Simulation summary

amorphous WO3 with 4.1 OH per nm² (a model of tungsten's native oxide), reaction C2H3O2* + H* → AcOH at a full inhibitor layer of acetic acid (bound by AcOH + OH* → C2H3O2* + H2O; 3.4 per nm²), 1.46 nm² cell | transition-state theory on ωB97M-V//r2SCAN+rVV10 (remark: r2SCAN+rVV10 missed its lab check on layers' densities and losses; a higher saddle may lie on the way; one patch of a glass that a learned potential made; the loss may only thin the layer) | common logarithm of the net per-site reaction rate in s⁻¹ at 150 °C, competition from other reactions ignored 0.1 | common logarithm of the net per-site reaction rate in s⁻¹ at 250 °C, competition from other reactions ignored 3.6 | common logarithm of the net per-site reaction rate in s⁻¹ at 350 °C, competition from other reactions ignored 5.7 | common logarithm of the net per-site reaction rate in s⁻¹ at 450 °C, competition from other reactions ignored 6.9
bare Ru(0001) slab, reaction AlMe3 → AlMe2* + Me* (AlMe3 = trimethylaluminium) at a full inhibitor layer of acetic acid (bound by AcOH → C2H3O2* + ½ H2; 7.6 per nm²), A = 1.57 nm², P = 10 Pa | transition-state theory on r2SCAN+rVV10 (remark: not checked against measurements; from a constrained structure, not a true saddle; the final products' energy is unknown; the inhibitors move aside, over an unknown barrier; with estimated vibrations) | common logarithm of the net per-site reaction rate in s⁻¹ at 150 °C, competition from other reactions ignored -30.2 | common logarithm of the net per-site reaction rate in s⁻¹ at 250 °C, competition from other reactions ignored -24.7 | common logarithm of the net per-site reaction rate in s⁻¹ at 350 °C, competition from other reactions ignored -20.9
bare TiN(100) surface, reaction MoCl5 → MoCl4* + Cl* at a full inhibitor layer of ethanol (bound by EtOH → C2H5O* + ½ H2; 6.7 per nm²), A = 1.78 nm², P = 10 Pa | transition-state theory on rev-vdW-DF2//r2SCAN+rVV10 (remark: not checked against measurements; a product has no bond to the surface, and might desorb; an unconfirmed saddle; each molecule is taken to wait as the bound ion; the adsorbed precursor is ionized, so this holds only at about one per cell; the product can fall back, so it assumes a further step that takes 1 s; with estimated vibrations) | common logarithm of the net per-site reaction rate in s⁻¹ at 250 °C, competition from other reactions ignored -5.4 | common logarithm of the net per-site reaction rate in s⁻¹ at 400 °C, competition from other reactions ignored -7.5 | common logarithm of the net per-site reaction rate in s⁻¹ at 550 °C, competition from other reactions ignored -8.9
NH$_{2}$/NH-terminated amorphous Si$_{3}$N$_{4}$ (4.3 NH$_{2}$/nm², 4.3 NH/nm²), reaction Mo(CO)6 → MoC6O6(NH2)* (in which the surface's Si-N bond parts, with what it took from the surface in brackets) at a full inhibitor layer of acetylacetone (enol) (bound by Hacac + NH2* → C5H7O2* + NH3; 3.4 per nm²), A = 1.16 nm², P = 10 Pa | transition-state theory on ωB97M-V//r2SCAN+rVV10 (remark: not checked against measurements; from a constrained structure, not a true saddle; its edge-sharing tetrahedra may be unusually reactive; one patch of a glass that a learned potential made; the final products' energy is unknown; the slab has a lower form; with estimated vibrations) | common logarithm of the net per-site reaction rate in s⁻¹ at 150 °C, competition from other reactions ignored -48.4 | common logarithm of the net per-site reaction rate in s⁻¹ at 250 °C, competition from other reactions ignored -39.2 | common logarithm of the net per-site reaction rate in s⁻¹ at 350 °C, competition from other reactions ignored -33.0